{"compound": "Si8GeC7", "space_group": "Pm, monoclinic", "method": "PBE", "remark": "doubtful: the cell and its end members may not have kept one structure", "energy of mixing from SiGe and SiC in the Pm structure [meV/atom]": 25.74}